compound & space group & case & functional & result \\
\hline
Ba2SrUO6 & R-3 & neutral Ba vacancy, 30-atom supercell & GGA-PBEsol & computed widest DOS gap near the Fermi level E_F 2.108 eV; computed occupied-unoccupied gap 0.000 eV \\
SiSSe & C2/m & As replacing S, 6.25% As doping & HSE06+D3 & computed widest DOS gap near the Fermi level E_F 1.723 eV; computed occupied-unoccupied gap 1.723 eV; net spin magnetization integrated over the cell 1 μ_B; maximum site-projected spin moment 0.379 μ_B \\
Si3CGe2 & C2221 & - & GFN1-xTB (tight binding) & computed widest DOS gap near the Fermi level E_F 0.571 eV; computed occupied-unoccupied gap 0.571 eV \\
Ga3AlP3Sb & Pmm2 & - & r²SCAN & computed widest DOS gap near the Fermi level E_F 1.050 eV; computed occupied-unoccupied gap 1.050 eV \\